Calculated properties

With r²SCAN+D3(BJ)-ATM, we obtain for Mg$_{2}$Pt$_{2}$ZnIn (space group No. 115) (at p = 8 GPa) a computed band gap of 0.00 eV.

With optB88-vdW, we obtain for Ga2In2P3As (space group Cmm2) (P1 order) (remark: doubtful: it includes the strain energy of another functional's geometry) an energy relative to the Cmm2 order of 2.063 meV/atom.

Calculations on Hg2Zn3SSe4 (space group R3m) with GGA-PBEsol yield a volume of 24.2 Å³/atom.

With DFT-LDA, we obtain for KLi$_{3}$Ta$_{4}$O$_{12}$ (space group No. 204) a computed band gap of 3.02 eV.

Calculations on Co$_{4}$In$_{3}$Sn$_{2}$Sb (space group No. 156) with GGA-PBEsol yield a volume of 18.1 Å³/atom.

With HSE06 hybrid DFT, we obtain for Hf$_{6}$CoSe$_{2}$ (space group No. 189) (uniaxial strain ∥ [1$\bar{1}$00]: +2.4%) a computed band gap of 0.00 eV.

Calculations on Li$_{4}$Sr$_{4}$Bi$_{3}$Sb (space group No. 107) (uniaxial strain ∥ [100]: +1.5%) with GW (G₀W₀@r²SCAN) yield a computed smallest direct gap of 1.492 eV.

With PET-OMat-S (machine-learned potential), we obtain for SnGeAs$_{2}$ (space group No. 122) (remark: doubtful: it relaxed to a cell whose proportions differ from the given one's by over 8%) an elastic constant C11 of 89.69 GPa, an elastic constant C12 of 60.04 GPa, an elastic constant C13 of 20.07 GPa, an elastic constant C33 of 28.10 GPa and an elastic constant C44 of 5.93 GPa.

Calculations on Sr2SnTe3 (space group P-3m1) with DFT-LDA yield a hole mass (harmonic mean over directions) of 0.418 m_e.

Calculations on TiMn$_{4}$Mo$_{5}$ (space group No. 123) with GGA-PBEsol yield a net magnetic moment of 0.13 μB/atom.

With r2SCAN meta-GGA, we obtain for LiCd$_{2}$GaS$_{4}$ (space group No. 82) (+4.5% (001) biaxial strain, out-of-plane dimension fixed) a computed smallest direct gap of 2.051 eV.

With TASK, we obtain for V$_{3}$Pd$_{7}$ (space group No. 12) (spin polarization neglected) a density of states within about 0.4 eV of the Fermi level of 1.002 states/eV per atom.

With r2SCAN meta-GGA, we obtain for V3Co (space group Pm-3n) (+1% uniaxial strain along [110]) a density of 7.123 g/cm³, a mean distance to the nearest neighbour of 2.376 Å, a shortest distance from V to its first shell of neighbours of 2.304 Å, a longest distance from V to its first shell of neighbours of 2.844 Å and a mean transverse strain of -0.289 %.

Calculations on Zn$_{3}$Al$_{4}$Ga (space group No. 166) (shear strain of +3.6% between the [1$\bar{1}$00] and [11$\bar{2}$0] directions) with DFT-LDA yield a computed band gap of 0.00 eV.

With GGA-PBEsol, we obtain for Co$_{6}$GaAl$_{5}$ (space group No. 65) a volume of 11.3 Å³/atom.

With r2SCAN meta-GGA, we obtain for LuPdAl (space group No. 62) (uniaxial strain ∥ [001]: -3%) a lattice constant a of 6.832 Å, a lattice constant b of 4.417 Å, a lattice constant c of 7.441 Å, a density of 9.123 g/cm³, a mean distance to the nearest neighbour of 2.621 Å and a shortest distance from Pd to its first shell of neighbours of 2.542 Å.

Calculations on C12H10Cl2ZnN2O4 (space group P-1) with vdW-DF3-opt1 yield a computed smallest direct gap of 2.522 eV.

With GGA-PBEsol, we obtain for CaHfPb$_{2}$O$_{6}$ (space group No. 99) a volume of 14.6 Å³/atom.

With r2SCAN meta-GGA, we obtain for TlInB$_{2}$O$_{6}$ (space group No. 148) (biaxially strained by -2% in the (11$\bar{2}$0) plane) a lattice constant c of 15.49 Å, a density of 6.723 g/cm³, a mean distance to the nearest neighbour of 1.534 Å, a shortest distance from In to its first shell of neighbours of 2.127 Å, a longest distance from In to its first shell of neighbours of 2.175 Å and a strain normal to the (11-20) plane of 1.792 %.

Calculations on BaCuAlH6 (space group F-43m) with GGA-PBEsol yield a computed band gap of 0.00 eV.

With PET-OMAD-S (machine-learned potential), we obtain for Pd$_{4}$CuAu (space group No. 12) a volume of 14.5 Å³/atom.

With HSE06 hybrid DFT, we obtain for Li2BeSiTe4 (space group P1) (+3% biaxial strain in the (001) plane) a mean electron effective mass of 0.60 m_e.

With GGA-PBEsol, we obtain for Mn2S3 (space group R-3c) a volume of 14.5 Å³/atom.

With r2SCAN meta-GGA, we obtain for V2Ta5 (space group I4/mmm) a density of states within about 0.2 eV of the Fermi level of 1.364 states/eV per atom.